Calculated properties

Crystal  Theory  Valence offset (film less substrate) [eV]  Conduction offset (film less substrate) [eV]
SnTe (111) on Ba2Bi2O5 (10-1)  r²SCAN+rVV10 with HSE06 band edges  2.81  0.331